Calculated properties

DFT-HSE06 gives selenium replacing oxygen in ζ-diniobium pentoxide (site 8f (2 × Nb, mean bond length 1.94 Å)) (remark: an unsure finite-size correction; the host's gap is unsure) a transition level above valence band (+6/+4) of 2.52 eV and a transition level below conduction band (+6/+4) of 1.56 eV.
DFT-r2SCAN gives substitutional nitrogen paired with substitutional tin in diamond cubic elemental silicon (net magnetization 0 μB (q = +1), 1 μB (q = 0)) (remark: this method missed its lab check) a transition level above valence band (+1/0) of 0.43 eV and a transition level below conduction band (+1/0) of 0.35 eV.
DFT-r2SCAN gives gallium replacing aluminum paired with nitrogen replacing oxygen in θ-aluminum(III) oxide (most favourable atomic arrangement for each defect charge) (remark: not checked against measurements) a transition level above valence band (+1/0) of 0.28 eV, a pressure coefficient of the transition level's height above the valence band (+1/0) of -8 meV/GPa and a pressure coefficient of the transition level's depth below the conduction band (+1/0) of 53 meV/GPa.
G₀W₀@r²SCAN + r²SCAN relaxation energies gives interstitial Mn in HfO2 in Pca21 (remark: a lower state may be missing; less sure for a partly filled d or f shell; a charge may not be stable; the host's gap may be too narrow; not converged with the cell's size; not checked against measurements) a transition level above valence band (0/-1) of 4.51 eV, a transition level above valence band (-1/-2) of 5.72 eV and a transition level above valence band (-2/-3) of 5.63 eV.
DFT-HSE06 gives a carbon-on-silicon antisite paired with vanadium replacing silicon in 4H-carborundum (most favourable atomic arrangement for each defect charge) (remark: its two charges lie on unlike sites or axes; not checked against measurements) a transition level above valence band (+1/0) of 0.91 eV, a pressure coefficient of the transition level's height above the valence band (+1/0) of 10 meV/GPa and a pressure coefficient of the transition level's depth below the conduction band (+1/0) of -8 meV/GPa.
DFT-HSE06 predicts that beryllium replacing gallium paired with a vacancy on the gallium sublattice in hexagonal gallium mononitride (net magnetization 2 μB (q = -2), 1 μB (q = -3)) (remark: the pair isn't bound at some charges) has a transition level above valence band (-2/-3) of 2.15 eV and a transition level below conduction band (-2/-3) of 1.06 eV.
G₀W₀@r²SCAN + r²SCAN relaxation energies gives nitrogen replacing oxygen in rhombohedral barium metatitanate in #160 (remark: an unsure finite-size correction; the host's gap is unsure; not converged with the cell's size; not checked against measurements) a transition level above valence band (+5/+4) of 0.30 eV.
DD-r²SCAN predicts that Co on La's site in hexagonal La2O3 in P-3m1 (net spin 5 μB at charge +3 and 6 μB at charge +2) (remark: the same atoms are lower as another defect; may be a broken-symmetry spin state; the spin is unsure; the host itself traps this carrier about as well) has a transition level above valence band (+3/+2) of 1.02 eV and a transition level below conduction band (+3/+2) of 5.01 eV.
DFT-r2SCAN predicts that interstitial O in HfZrO4 in Pc (net spin 0 μB at charge +2 and 1 μB at charge +1, in a metastable form at charge +2) (remark: one charge is never the lowest (negative U); one charge would lose its carrier to a band; the host itself traps this carrier about as well; this method missed its lab check) has a transition level above valence band (+2/+1) of -0.53 eV and a transition level below conduction band (+2/+1) of 4.99 eV.
r²SCAN with HSE06 band edges predicts that vanadium replacing tantalum in ferroelectric lithium metatantalate (remark: less sure for a partly filled d or f shell; the carriers may be the host's own; a charge may not be stable; the host's gap is unsure; this method missed its lab check) has a transition level above valence band (+4/+3) of 0.81 eV, a transition level below conduction band (+4/+3) of 4.62 eV, a transition level above valence band (+3/+2) of 1.09 eV, a transition level below conduction band (+3/+2) of 4.34 eV, a transition level above valence band (+2/0) of 1.14 eV and a transition level below conduction band (+2/0) of 4.30 eV.
DFT-HSE06 gives boron replacing silicon paired with a vacancy on the nitrogen sublattice in beta-trisilicon tetranitride (N site in a shell of 3 Si, mean radius 1.73 Å, charge states +1 and 0 with net moments of 1 μB and 0 μB respectively) (remark: one charge is never the lowest (negative U)) a transition level above valence band (+1/0) of 0.74 eV and a transition level below conduction band (+1/0) of 5.02 eV.
DFT-HSE06 gives scandium replacing aluminum paired with yttrium replacing aluminum in 2H-aluminium nitride (most favourable atomic arrangement for each defect charge) (remark: its two charges lie on unlike sites or axes; not checked against measurements) a transition level above valence band (0/-1) of 5.34 eV, a pressure coefficient of the transition level's height above the valence band (0/-1) of 18 meV/GPa and a pressure coefficient of the transition level's depth below the conduction band (0/-1) of 26 meV/GPa.
DFT-HSE06 gives a nickel interstitial in MgZn3Se4 in #215 (alloy with ordered site occupancies) (remark: a lower state may be missing; less sure for a partly filled d or f shell; the host's gap may be too narrow; this method missed its lab check) a transition level above valence band (+1/0) of 2.12 eV and a transition level below conduction band (+1/0) of 0.52 eV.
DD-r²SCAN gives aluminum replacing silicon paired with a fluorine interstitial in low quartz (silicon(IV) oxide) (net magnetization 1 μB (q = -1), 0 μB (q = -2)) (remark: it has rearranged away from the named sites; the pair isn't bound at some charges) a transition level above valence band (-1/-2) of 5.29 eV and a transition level below conduction band (-1/-2) of 5.29 eV.
DFT-r2SCAN gives scandium replacing cerium in ceria (ceric oxide) (net magnetization 1 μB (q = 0), 0 μB (q = -1)) (remark: the host itself traps this carrier about as well; this method missed its lab check) a transition level above valence band (0/-1) of 0.19 eV and a transition level below conduction band (0/-1) of 2.04 eV.